DFT results

At the GGA-PBE level, Ta3Nb2VN6 (tantalum niobium vanadium nitride) in #174 (uniaxial strain ∥ [0001]: +1%) shows a V/N of 11 Å^3/atom.

At the PBE0@PBE level, SnHfSiO6 in #3 (in the SnGeSiO6 lattice) shows a calculated direct band gap of 5.753 eV.

According to GGA-PBEsol, intermetallic CuNi in #166 (in the PdNi lattice) has a magnetic moment per atom of 0.1 μ_B/atom.

At the GGA-PBEsol level, SrAuMnAs2 (strontium gold manganese arsenide) in #119 (+3.6% [001]/[100] shear strain) shows a density of states within about 0.2 eV of the Fermi energy of 0.273 states/eV per atom, a DOS spin polarization near EF of 47.94 %, a largest on-site spin moment of 3.673 Bohr magnetons, a ΔE vs. the undeformed cell of 1.075 meV atom⁻¹ and a τ_shear of 0.496 GPa.

At the PBE+D3(BJ) level, LaYC2I2 in #8 ((001) in-plane biaxial strain of +1.2%) shows a density of states within about 0.2 eV of the Fermi energy of 0.298 states/eV per atom, a ΔE vs. the undeformed cell of 1.395 meV atom⁻¹ and a mean in-plane stress σ∥ (positive = tensile) of 0.927 GPa.

At the PET-OMat-S (machine-learned potential) level, intermetallic Ru2Ni in #164 shows a C44 of 109.3 GPa, a VRH Poisson's ratio of 0.280, a polycrystalline longitudinal sound velocity of 6.126 km s⁻¹, an aggregate shear-wave velocity VS of 3.386 km s⁻¹ and an elastic-constant Debye temperature TD of 477.7 K.

At the LAK level, BaSrW2O8 (barium strontium tungsten oxide) in #82 (ε_biax = +2.25% in the (001) plane, all other strains zero) shows a ΔE vs. the undeformed cell of 6.821 meV atom⁻¹ and a mean in-plane stress σ∥ (positive = tensile) of 3.436 GPa.

At the PBE0@PBE level, a sheet of Sb2Ge3O9 shows a calculated energy band gap of 6.3 eV.

According to PW91, RuCoAl2 in I4/mmm (+1% uniaxial strain along [100]) has a V/N of 13 Å^3/atom.

At the SCAN level, In2Al3P3As2 in R3m (+2.4% biaxial strain in the (0001) plane) shows an electron effective mass m* of 0.12 m_0.

According to PBE+D3, Sn3SiC4 in P-43m (+1.6% biaxial strain in the (001) plane) has an electron effective mass m* of 0.41 m_0.

At the PET-OMAD-S (machine-learned potential) level, intermetallic Ag11CuSn4 in #42 ((010) in-plane biaxial strain of +3%) shows a ΔE vs. the undeformed cell of 11.29 meV atom⁻¹ and a mean in-plane stress σ∥ (positive = tensile) of 3.329 GPa.